r2SCAN meta-GGA gives tetragonal Lu<sub>2</sub>TcAg (P4/mmm, no. 123) a net magnetization of 0.00 μB per atom.
r2SCAN+rVV10 gives CdTi2Si2N5 (R-3m) a cell volume per atom of 11.6 Å³/atom.
HSE06 hybrid DFT predicts that monoclinic BaS<sub>2</sub> (barium disulfide) (C2/c, no. 15) has a calculated lowest direct bandgap of 2.73 eV.
derived from G0W0@r2SCAN predicts that monoclinic BaSnH (P2<sub>1</sub>/m, no. 11) (gap: G0W0, wavelength: 1064, thickness: 500) has a calculated G₀W₀ quasiparticle band gap of 0.50 eV.
r2SCAN+U predicts that Li10Ni2Mn3O15 (C2/m) (remark: the magnetic order is undecided) has a largest local moment of 2.60 μ_B and a μ<sub>0M</sub> of 0.43 T.
r2SCAN+rVV10 gives orthorhombic Tl<sub>2</sub>HgS<sub>2</sub> (Pbam, no. 55) a formation energy of -0.33 eV/atom.
DD-r2SCANH with spin-orbit coupling gives monoclinic SbOCl (antimonyl chloride) (P2<sub>1</sub>/c, no. 14) a lowest direct band-to-band transition energy minus band gap in DD-r2SCANH of 0.00 eV.
DFT-LDA predicts that SrPd9As2P3 (P63/mmc) (compare: mixture) has a LDA equilibrium volume of 16.71 Å³/atom and an E<sub>form</sub> calculated within the LDA of -0.604 eV/atom.
r2SCAN meta-GGA predicts that orthorhombic Gd<sub>3</sub>Co<sub>7</sub>Ni<sub>2</sub>B<sub>6</sub> (Cmmm, no. 65) has a bulk elastic modulus of 202 GPa.
PBE, for the best-conducting or the mean polarisation gives hexagonal Li<sub>5</sub>Ni<sub>3</sub>N<sub>3</sub> (P-62m, no. 189) (wavelength: 633, thickness: 10) a first plasmon energy E<sub>p</sub> (best-conducting or mean polarisation) of 4.07 eV.
r2SCAN meta-GGA gives orthorhombic Sr<sub>3</sub>UN<sub>4</sub> (Fmm2, no. 42) a formation energy of -1.26 eV/atom.
r2SCAN meta-GGA gives rhombohedral CaSb<sub>2</sub>S<sub>4</sub> (R-3m, no. 166) an electronic part of the relative permittivity (ε<sub>el</sub>) of 9.23, a lowest optical phonon frequency at Γ of 32 cm⁻¹, a highest optical phonon frequency for q → 0 including the nonanalytic term of 326 cm⁻¹ and an average polar-mode frequency ⟨ω⟩ of 66 cm⁻¹.
r2SCAN meta-GGA predicts that LiDySiO4 (Pnma, no. 62) has a formation energy of -3.27 eV/atom.
Boltzmann equation in PET-MAD, on a structure that the potential relaxed and DFT didn't gives CaPbO3 (Cmcm) (temperature: 300) an average lattice thermal conductivity at 300 K from the Boltzmann transport equation with a machine-learned potential of 6.36 W/m-K, a lattice thermal conductivity along the most conductive direction at 300 K from the Boltzmann transport equation with a machine-learned potential of 9.75 W/m-K, a MLIP-BTE phonon thermal conductivity at 300 K, minimised over all directions of 3.72 W/m-K, a lattice thermal conductivity anisotropy ratio κ<sub>max</sub>/κ<sub>min</sub> at 300 K (BTE, machine-learned potential) of 2.62, an average isotopically pure lattice thermal conductivity at 300 K (BTE, machine-learning potential) of 6.38 W/m-K and a mean ratio of phonon linewidth to phonon frequency at 300 K from the Boltzmann equation with MLIP force constants of 2.8 %.
r2SCAN+rVV10 gives rhombohedral CsLiPb<sub>2</sub>Te<sub>3</sub> (R3m, no. 160) a net magnetization of 0.00 μB per atom.
r2SCAN meta-GGA predicts that TlPd2S3 (Pmm2) has a net magnetization of 0.00 μB per atom.
r2SCAN+D4, averaged at 300 K gives demicheleite-(I) (bismuth sulfoiodide) an average hole effective mass of 1.36 m_e.
r2SCAN+rVV10 predicts that trigonal RhAu<sub>3</sub>Sn<sub>4</sub> (P-3m1, no. 164) has a net magnetization of 0.00 μB per atom.
GGA-PBE predicts that tetragonal ordered PdHg<sub>0.5</sub>Zn<sub>0.5</sub> (I4/mmm, no. 139) has a formation energy of -0.33 eV/atom.
r2SCAN meta-GGA gives Cu3Se2S (Amm2) a current spin polarization P (majority minus minority) of 0.0 %.
r2SCAN+rVV10 gives tetragonal RaOs<sub>2</sub>B<sub>2</sub> (I4/mmm, no. 139) a D<sub>calc</sub> of 11.05 g/cm³, an energy above the convex hull of competing phases of 59 meV/atom, a cohesive energy (E<sub>coh</sub>) of 6.44 eV/atom and a DOS at E<sub>F</sub> of 0.72 per eV per atom.
r2SCAN meta-GGA gives cubic KTl<sub>2</sub>Bi (Fm-3m, no. 225) a cell volume per atom of 33.1 Å³/atom.
PET-OMAD predicts that MoAlSi (P3212) has a thermal pressure coefficient at 300 K from a machine-learning potential of 4.16 MPa/K.
r2SCAN's bands fitted to HSE06's (with spin-orbit coupling) gives tetragonal ZnBeS<sub>2</sub> (I-42d, no. 122) (temperature: 300, bands: hse06, carriers: holes, doping: 19) a SOC-included HSE06 gap of the input bands of 4.12 eV.
r2SCAN+D4 gives delta-aluminium oxyhydroxide (Pmn2<sub>1</sub>, no. 31) a calculated bandgap energy of 6.97 eV.
r2SCAN meta-GGA gives tetragonal ScNb<sub>2</sub>Zn<sub>2</sub> (I4/mmm, no. 139) (remark: the magnetic order is undecided) a net magnetization of 0.00 μB per atom.
r2SCAN meta-GGA predicts that LaNi2RuB2 (Cmmm) has a formation energy of -0.45 eV/atom.
HSE06 hybrid DFT gives monoclinic AgNO<sub>3</sub> (silver nitrate) (P2<sub>1</sub>/m, no. 11) a calculated bandgap energy of 3.74 eV.
r2SCAN meta-GGA predicts that orthorhombic HfTa<sub>15</sub>O<sub>35</sub> (Amm2, no. 38) has a lowest optical phonon frequency at Γ of -203 cm⁻¹ and a maximum zone-center phonon frequency without the nonanalytic correction of 872 cm⁻¹.
GGA-PBEsol predicts that cubic ScRh<sub>2</sub>Al (Fm-3m, no. 225) has a D<sub>calc</sub> of 7.92 g/cm³ and a DOS at E<sub>F</sub> of 0.12 per eV per atom.
rev-vdW-DF2 gives cubic SnI<sub>4</sub> (tin(IV) iodide) (P-43m, no. 215) a formation energy of -0.28 eV/atom. In experiments on SnI4 (Pa-3), the formation enthalpy is -215.3 kJ/mol.
rev-vdW-DF2 gives monoclinic CdZnOF<sub>2</sub> (C2, no. 5) a D<sub>calc</sub> of 5.83 g/cm³.